Calculated properties

We ran r2SCAN+D3(BJ)-ATM on CaRbCO3F(11-20) (space group No. 187) (7.7-Å-thick slab) and found that its ionization potential is 5.77 eV.
When BiRbF6(11-20) (space group No. 148) (3.9-Å-thick slab) is calculated with r2SCAN+SOC, the ionization potential is 10.07 eV.
When PbS2(001) (space group No. 58) (10.9-Å-thick slab) is calculated with mTASK, the ionization potential is 4.07 eV.
When a (010)-cut slab of TiInAgS3 (~8 Å thick, indexed on the ordered crystal's axes, outermost In replaced by Tl) is calculated with r2SCAN, the ionization potential is 4.22 eV.
We ran SG4 on Zn4MgSe4Te(010) (space group No. 44) (8.2-Å-thick slab) and found that its ionization potential is 5.33 eV.
We ran LDA on a sheet of Mo2SSeTe2 (space group Cm) (2 layers) (remark: doubtful) and found that its ionization potential is 5.36 eV.
We ran PBEsol on the (110) surface of Cu2CdSiS2Te2 (space group Fmm2) (14.4 Å film) and found that its ionization potential is 5.05 eV.
We ran HSE06 on HfSiC2(010) (space group No. 26) (18.6-Å-thick slab) and found that its ionization potential is 3.96 eV.
When TiCr2Ag2Se6(10-10) (space group No. 162) (16.3-Å-thick slab) is calculated with HSE06, the ionization potential is 5.33 eV.
We ran HSE06 on Ga2PBi(110) (space group No. 122) (10.4-Å-thick slab) and found that its ionization potential is 4.91 eV.
We ran HISS+SOC on a two-dimensional crystal of PtSnTiSe6 (space group No. 149) (2 ML) and found that its ionization potential is 6.20 eV.
We ran HSE06+D3(BJ) on a two-dimensional crystal of Sn2VTiS8 (space group No. 10) (1-layer) and found that its ionization potential is 6.92 eV.
We ran TM on YLuO4(010) (space group No. 8) (3.6-Å-thick slab) and found that its ionization potential is 4.62 eV.
We ran HISS on MgBa2S2I2(100) (space group No. 139) (5.0-Å-thick slab) and found that its ionization potential is 6.60 eV.
When ZnCd2Te3(010) (space group No. 9) (20.2-Å-thick slab) is calculated with PBEsol, the ionization potential is 5.20 eV.
When a (001)-cut slab of RhAsTe (thickness of about 12 Å, with substitution of the outermost As by Bi) is calculated with HISS, the ionization potential is 4.94 eV.
We ran LDA on ScSH(11-20) (space group No. 187) (5.2-Å-thick slab) and found that its ionization potential is 4.93 eV.
When the (010) surface of CaHOF (space group Pmn21) (11.1 Å film) is calculated with HSE06, the ionization potential is 7.88 eV.
When LiGeBiTe3(11-20) (space group No. 156) (6.4-Å-thick slab) is calculated with PBEsol, the ionization potential is 4.70 eV.
We ran v2-sregTM on a two-dimensional crystal of PtSe2 (space group No. 166) (1-layer) and found that its ionization potential is 5.84 eV.
We ran HSE12s on Ag2TeS(100) (space group No. 36) (6.7-Å-thick slab) (remark: doubtful: this k-mesh is coarse for a metal) and found that its ionization potential is 5.28 eV.
Experiment gives BiOBr (P4/nmm) an ionisation energy of 5.94 eV (as-prepared powder, UPS). We ran r2SCAN+D3(BJ) on a two-dimensional crystal of tetragonal BiOBr (space group No. 129) (3 ML) and found that its ionization potential is 7.42 eV.
When the (111) surface of Tl2PtCl6 (space group Fm-3m) (16.8 Å film) is calculated with PBEsol, the ionization potential is 6.67 eV.
We ran r2SCAN on BiHgBaNa(110) (space group No. 216) (11.3-Å-thick slab) and found that its ionization potential is 3.33 eV.
When a two-dimensional crystal of HfSn2SiO6 (space group No. 146) (3 ML) is calculated with rVV10 (remark: doubtful), the ionization potential is 4.76 eV.
We ran HISS on the (100) surface of FrRb2TaTe4 (space group I-42m) (8.7 Å film) and found that its ionization potential is 5.46 eV.
We ran HSE06 on the (110) surface of ScInZnSe3 (space group Cmcm) (11.2 Å film) and found that its ionization potential is 5.60 eV.
We ran rev-vdW-DF2 on a two-dimensional crystal of Zr3Hf2S7Se3 (space group No. 8) (1-layer) and found that its ionization potential is 6.25 eV.
We ran r2SCAN+rVV10 on the (100) surface of RaSr2F6 (space group I4/mmm) (8.4 Å film) and found that its ionization potential is 6.78 eV.
We ran sX-LDA on Mg2SeTe(10-10) (space group No. 166) (10.4-Å-thick slab) and found that its ionization potential is 4.76 eV.
We ran BLYP on Cs2Sb2Al2O7(10-10) (space group No. 164) (9.9-Å-thick slab) and found that its ionization potential is 3.36 eV.
We ran r2SCAN on the (110) surface of SnSiGe2 (space group Imm2) (3.9 Å film, hydrogen-capped) and found that its ionization potential is 5.85 eV.